Calculated properties

HSE06 on r2SCAN geometries predicts that an O atom (neighbours Ga at 1.86 Å (which has 4 O), In at 2.15 Å (5 O), In at 2.30 Å (5 O), In at 2.30 Å (4 O); 3.57 Å from the defect) at an O vacancy holding one H (charge 0; as H on metal; the missing O was bonded to 1 In, 1 Ga and 1 Zn; nearest metals Zn at 1.7 Å, Ga at 1.9 Å, In at 2.8 Å, Ga at 3.2 Å and Zn at 3.7 Å) in low-density amorphous InGaZnO₄ (4.75 g/cm³) (remark: not checked against measurements; a learned potential made the glass; it may ionize in a larger cell; this form is never the stable one in HSE06) has a ¹⁷O isotropic hyperfine coupling constant of -83.3 MHz, a ¹⁷O HFC tensor principal value of least magnitude of -75.2 MHz, an intermediate-magnitude principal value of the ¹⁷O hyperfine tensor of -75.8 MHz and a ¹⁷O hyperfine principal value (largest in magnitude) of -98.7 MHz.